GeSi2N4 (space group Pm, No. 6), neutral missing N atom (V_N) (site 7 of 8), supercell of 28 atoms / GGA-PBE / mean outward shift of the defect site's first shell of neighbours: -0.090 Å / largest shift of a host atom: 0.155 Å
(11-20)-oriented SnSi5 surface (space group P3m1, No. 156), 5.9 Å thick hydrogen-passivated film / GGA-PBEsol / ionization potential: 4.81 eV
BaGeO3 (space group P212121), (001) surface, 6.4 Å film / PBE0@PBE / ionization potential: 6.87 eV
(001)-oriented NiFe surface (space group C2/m, No. 12), 12.8-Å-thick slab / vdW-DF-C09 / magnetic moment: 1.67 μB/atom
Al2PAs (space group R3m), (11-20) surface, 11.8 Å film / r²SCAN / ionization potential: 5.79 eV
Ga4AlAs5 (space group Cm), (010) surface, 6.1 Å film / HSE06@PBE / ionization potential: 5.44 eV
In2Ga5P5As2 (space group R3m) / GGA-PBE / elastic constant C13: 31.68 GPa / elastic constant C33: 139.0 GPa / elastic constant C44: 36.11 GPa
MoN (space group P63/mmc, No. 194), Nb substitutional on Mo (Nb_Mo) (site 1 of 2), 1/16 substitution / DFT-LDA / substitution energy: -1.60 eV
Hg2Zn3S2Se3 (space group Cm, No. 8), Al substitutional on Hg (Al_Hg) (next to 3 S and 1 Se), 1/6 substitution / SevenNet-0 (machine-learned potential) / substitution energy: -2.03 eV
Janus SnSSe (space group P3m1), sheet, 2 layers / PBE+D3(BJ) / mean distance to the nearest neighbour: 2.644 Å / height between the outermost atoms: 8.987 Å / mean spacing of the layers: 5.905 Å
Sc2TiSiO7 (space group Cm, No. 8) / MACE-MPA-0 (machine-learned potential) / lowest optical phonon at the zone centre (negative if imaginary): 137.1 cm⁻¹
SrSnN2 (space group P4/nmm), Nb substituting for Sn, 1 in 8 / GGA-PBE / lattice constant a: 4.041 Å / lattice constant c: 8.376 Å / mean distance from the doped site to its 5 nearest neighbours: 2.076 Å / change in volume per atom: -0.153 %
LiGaAsI (space group R3m), (11-20) surface, 12.4 Å film / HSE06@PBE / electron affinity: 3.77 eV
rock-salt AgCl (space group Fm-3m), (001) surface, 8.2 Å film / r²SCAN / mean distance to the nearest neighbour: 2.743 Å / distance between the film's outermost nuclei: 5.670 Å / shortest distance between two atoms: 2.713 Å
(010)-oriented BaNCSCl surface (space group P21/m, No. 11), 6.9-Å-thick slab / r²SCAN / ionization potential: 5.61 eV
ordered MoS0.5Se1.5 (space group C2/m, No. 12), 2D form, layer count 2 / PBE0@PBE / ionization potential: 5.39 eV
SnGe2Si3N8 (space group Pm, No. 6) / MACE-MPA-0 (machine-learned potential) / bulk modulus: 147 GPa
NbCu2 (space group Fd-3m, No. 227) / GGA-PBEsol / lattice constant a: 6.838 Å
ZrMo3Te8 (space group Pm, No. 6), Br substitutional on Te (Br_Te) (site 3 of 8), 1/16 substitution / r²SCAN+rVV10 (remark: doubtful: it includes the strain energy of another functional's geometry) / substitution energy: -0.65 eV
TiSi (space group Cmmm) / GGA-PBE / lattice constant a: 3.638 Å / lattice constant b: 4.214 Å / lattice constant c: 3.812 Å / density: 4.316 g/cm³ / mean distance to the nearest neighbour: 2.635 Å / shortest distance between two atoms: 2.635 Å [experiment: TiSi (Pnma): density 4.21 g/cm³ (X-ray)]
(10-10)-oriented WN surface (space group P63mc, No. 186), 10.0-Å-thick slab / GGA-PBEsol / work function: 4.88 eV [experiment: WN (phase not stated): work function 5 eV (capacitor top electrode material)]
Ti3InN4 (space group Pm-3m, No. 221), S substitutional on N (S_N) (next to 6 Ti), 1/16 substitution / GGA-PBEsol (remark: doubtful) / substitution energy: 0.75 eV
Mg3Au, (0001)-oriented film, about 8 Å thick, with scandium in place of the outermost magnesium / r²SCAN / calculated band gap: 0.00 eV
HfSiO4 (space group P-6m2) / HSE / calculated widest gap near the Fermi level: 6.324 eV / calculated gap between filled and empty levels: 6.324 eV [experiment: HfSiO4 (amorphous): band gap 6.0 eV]